Calculated properties

Compound, Symmetry, Functional, Calculated VBM–CBM gap [eV]
SnGeS4, #50, HSE06, 2.10